DFT results

tetragonal TaPdZn2 intermetallic (space group #123)
functional: PET-OMat-S (machine-learned potential)
elastic stiffness constant C44: 91.38 GPa
Poisson's ratio (Hill): 0.346
longitudinal acoustic velocity (polycrystalline average): 4.315 km/s
polycrystalline shear wave velocity: 2.094 km/s
θD from the mean sound velocity: 282.1 K

InGa3Te3S (space group P3m1), -2% biaxial strain in the (0001) plane
functional: HSE06+D3
lowest zone-center optical phonon frequency (negative if imaginary): 16.22 cm-1

monoclinic Mg2Ta2O7 (magnesium tantalum oxide) (space group #12)
functional: DFT-PBEsol
reciprocal of the direction-averaged inverse hole effective mass: 1.603 m0
G_VRH: 32.37 GPa
polycrystalline Young's modulus (Hill): 88.25 GPa
Poisson's ratio (Hill): 0.363
longitudinal acoustic velocity (polycrystalline average): 5.085 km/s

orthorhombic CsRb3C4N4 (space group #42)
functional: DFT-HSE06
volume: 28.1 Å^3/atom

trigonal Sn2Ge3C (space group #156)
functional: DFT (LDA)
DOS near EF (about ±0.2 eV): 0.137 states/eV per atom

tetragonal Ag2GaAlO4 (silver gallium aluminum oxide) (space group #82)
functional: DFT-PBEsol
volume: 13.0 Å^3/atom

trigonal In2CH2 (space group #164)
functional: r²SCAN0
volume: 17.1 Å^3/atom

orthorhombic ordered CdS0.25Se0.75 (space group #31), at 1.5 GPa
functional: DFT-PBEsol
lowest zone-center optical phonon frequency (negative if imaginary): 30.25 cm-1